{"compound": "Ge dangling bond (backed by two O and one Ge) with added NH2 near the interface of GeO2 on Ge(001) (model 2)", "system": "distance from interface 1 into the amorphous GeO2: 1.2 Å", "method": "HISS", "remark": "one site in one model; the site was built around H, so may be tight; a lower structure may be missing; its depth differs with its charge; not checked against measurements", "binding energy with respect to a gas-phase NH2 radical, positive when bound, with charge q = 0 before and after [eV]": 3.69, "binding energy (bound if positive) w.r.t. the free NH2 radical, p-type limit with EF at the VBM of Ge [eV]": 2.94, "energy released on binding a free NH2 radical, Fermi level at the middle of the Ge band gap [eV]": 3.41, "ΔEb (positive if bound) vs. free •NH2, EF = Ec of Ge [eV]": 3.42}